zinc-blende CdSe in F-43m, (110) surface, 12.9 Å film by MS2 (remark: doubtful: it includes the strain energy of another functional's geometry) -> surface energy 0.32 J/m2
As2STe2 in Cm, monoclinic, (0 1 0) surface, 3.9-Å-thick slab by DFT (PBEsol) -> surface energy 0.13 J/m2
InAlBAs3 in P3m1, (11-20) surface, 5.9 Å film by DFT (PBE) -> surface energy 0.25 J/m2
bcc Fe, (1 1 0) surface, 7.9-Å-thick slab by SevenNet-0 (machine-learned potential) -> surface energy 1.21 J/m2; vs lab value: Fe (Im-3m): mean surface energy = 2.1 J/m² (generally measured just below the melting point)
CaMnBi2 in P4/nmm, tetragonal, (1 0 0) surface, 9.1-Å-thick slab by PET-OMat-S (machine-learned potential) (remark: not the ground state) -> surface energy 0.39 J/m2
B1 RbF, (0 0 1) surface, 5.7-Å-thick slab by PBE+D3(BJ) (remark: doubtful: it includes the strain energy of another functional's geometry) -> surface energy 0.26 J/m2
tetragonal LaVO4, (1 0 0) surface, 3.8-Å-thick slab by PET-MAD-S 1.6+D3(BJ) (machine-learned potential) -> surface energy 0.71 J/m2
Co2B in I4/mcm, (101) surface, 7.9 Å film by DFT (LDA) (remark: doubtful: it includes the strain energy of another functional's geometry) -> surface energy 3.39 J/m2
Zn2SeTe in P3m1, trigonal, (11-20) surface, 6.1-Å-thick slab by DFT (LDA) -> surface energy 0.40 J/m2
HfSiTe4 in Cmc2_1, orthorhombic, (1 1 0) surface, 11.4-Å-thick slab by PET-MAD-S 1.6 (machine-learned potential) -> surface energy 0.64 J/m2
Ga2AlB2P5 in R3m, (11-20) surface, 5.4 Å film by DFT (PBE) (remark: doubtful: the cells may differ in a second way, such as a distortion that only some of them made, so their differences needn't come from the stated change) -> surface energy 0.66 J/m2
MgZnO2 in Pmc2_1, orthorhombic, (0 1 0) surface, 22.4-Å-thick slab by MACE-MPA-0 (machine-learned potential) -> surface energy 1.22 J/m2
hcp Zn in P6_3/mmc, hexagonal, (0001) surface, 7.0-Å-thick slab by DFT (PBE) (remark: doubtful: it includes the strain energy of another functional's geometry) -> surface energy 0.22 J/m2; vs lab value: surface energy = 0.575 J/m² (hcp, single crystal, (0001) face, cleavage)
wurtzite CdTe in P63mc, (10-10) surface, 15.9 Å film by RPBE+D3 (remark: doubtful: it includes the strain energy of another functional's geometry) -> surface energy 0.25 J/m2
Li2CN2 in I4/mmm, (100) surface, 7.4 Å film by DFT (PBE) -> surface energy 0.35 J/m2
Na3HF2 in C2/m, monoclinic, (0 0 1) surface, 19.0-Å-thick slab by DFT (PBEsol) (remark: doubtful: it includes the strain energy of another functional's geometry) -> surface energy 0.39 J/m2